First-principles data

- polar orthorhombic (Pca21) Hf0.5Zr0.5O2 with Gd on 3.12% of the cation sites, Sc on 3.12% of the cation sites and compensating vacancies on 1.56% of the O sites, stress-free, one quasi-random Hf15Zr15GdScO63 cell, single domain, axis 1 the long one and 3 along the polarization as counted from fluorite: LDA (remark: not checked against measurements) elastic constant C44 85 GPa, elastic constant C55 86 GPa, elastic constant C66 121 GPa
- polar orthorhombic (Pca21) Hf0.5Zr0.5O2 with Ga on 6.25% of the cation sites and compensating vacancies on 1.56% of the O sites, (111) film at 0% biaxial strain, one quasi-random Hf15Zr15Ga2O63 cell, single domain, axis 1 the long one and 3 along the polarization as counted from fluorite: LDA (remark: not checked against measurements) elastic constant C44 73 GPa, elastic constant C55 72 GPa, elastic constant C66 111 GPa
- Pca2_1 ZrO₂:Mo with 12.5% Mo and 6.25% charge-compensating vacancies, both on the cation sublattice, unstressed, one Zr₂₆Mo₄O₆₄ special quasi-random structure, single-domain, long axis labelled 1, positive 3 along the polarization relative to the fluorite parent phase: HSE06 (remark: not checked against measurements; the polar phase is strongly distorted) elastic constant C44 63 GPa, elastic constant C55 28 GPa, elastic constant C66 58 GPa
- Sc-doped, O-deficient Pca2_1 ZrO₂ with Sc on 6.25% of cation sites and O vacancies on 1.56% (charge-compensating) plus 1.56% (uncompensated) of the O sites, unstressed, one Zr₃₀Sc₂O₆₂ special quasi-random structure, single-domain, long axis labelled 1, positive 3 along the polarization relative to the fluorite parent phase: HSE06 (remark: not checked against measurements) elastic constant C44 81 GPa, elastic constant C55 74 GPa, elastic constant C66 107 GPa
- polar orthorhombic (Pca21) Hf0.5Zr0.5O2, stress-free, one quasi-random Hf16Zr16O64 cell, single domain, axis 1 the long one and 3 along the polarization as counted from fluorite: r²SCAN+rVV10 (remark: not checked against measurements) elastic constant C44 93 GPa, elastic constant C55 95 GPa, elastic constant C66 135 GPa
- polar orthorhombic (Pca21) Hf₀.₅Zr₀.₅O₂ with Ce on 12.5% of the cation sites, coherently strained (111) film, 0% biaxial, disorder represented by one Hf₁₄Zr₁₄Ce₄O₆₄ quasirandom cell, single ferroelectric domain, 1-axis long, 3-axis parallel to the fluorite-referenced polarization: LDA (remark: not checked against measurements) elastic constant C44 84 GPa, elastic constant C55 84 GPa, elastic constant C66 119 GPa
- polar orthorhombic (Pca21) ZrO2 with Gd on 12.5% of the cation sites and F on 6.25% of the anion sites, stress-free, one quasi-random Zr28Gd4O60F4 cell, single domain, axis 1 the long one and 3 along the polarization as counted from fluorite: r²SCAN+rVV10 (remark: not checked against measurements) elastic constant C44 79 GPa, elastic constant C55 79 GPa, elastic constant C66 109 GPa
- Al,V-codoped polar orthorhombic HfO₂ (Pca2₁) with 3.12% Al and 3.12% V on the cation sites, unstressed, one Hf₃₀AlVO₆₄ special quasi-random structure, single-domain, long axis labelled 1, positive 3 along the polarization relative to the fluorite parent phase: HSE06 (remark: not checked against measurements) elastic constant C44 84 GPa, elastic constant C55 66 GPa, elastic constant C66 110 GPa